Compound	Symmetry	System	Method	Remark	Result
PdNa2C2	No. 164	-	Boltzmann equation in r²SCAN+rVV10	-	share of the lattice thermal conductivity that is tunnelling between modes at 300 K by the Boltzmann equation in r2SCAN 5.06 %; ratio of the best direction's lattice thermal conductivity to the worst's at 300 K by the Boltzmann equation in r2SCAN 5.62; lattice thermal conductivity in its worst direction at 300 K by the Boltzmann equation in r2SCAN 2.17 W/(m K); mean width of the phonons, as a share of their frequency, at 300 K by the Boltzmann equation in r2SCAN 4.45 %; mean lattice thermal conductivity in r2SCAN with dispersion forces at 300 K 5.5 W/(m K)
HfCu4Te4	No. 121	-	an optimally tuned hybrid (PBE-based, with a spin-orbit correction)	-	calculated excess of the least direct gap over the band gap, by the optimally tuned hybrid 0.26 eV
ordered Mg0.4Cd0.2Zn0.4S	No. 44	-	r²SCAN+rVV10	-	density 3.47 g/cm³; energy above competing phases 35 meV/atom; cohesive energy 3.55 eV/atom
ordered Mg0.5Cd0.5Se	No. 115	-	evGW0 from r²SCAN	-	least direct gap by evGW0 3.23 eV
KNaEuNbO5	P4/nmm	-	DFT-HSE06	without scattering by spins	lattice thermal conductivity along a at 300 K by the Boltzmann equation in HSE06 3.32 W/(m K); lattice thermal conductivity along b at 300 K by the Boltzmann equation in HSE06 3.32 W/(m K); lattice thermal conductivity along c at 300 K by the Boltzmann equation in HSE06 2.17 W/(m K); mean lattice thermal conductivity with one isotope of each element at 300 K by the Boltzmann equation in HSE06 2.94 W/(m K); lattice thermal conductivity in its best direction at 300 K by the Boltzmann equation in HSE06 3.32 W/(m K)
SnCdCu2Te3Se	No. 8	(100)-oriented surface	DFT-r2SCAN	may be polar	surface energy 0.37 J/m2
Cu8Ni4Y	No. 139	(211)-oriented surface, spin polarization neglected	DFT-r2SCAN	-	surface energy 1.87 J/m2
ordered CuIn0.5Ga0.5Te2	No. 82	-	DFT-r2SCAN	-	formation energy -0.35 eV/atom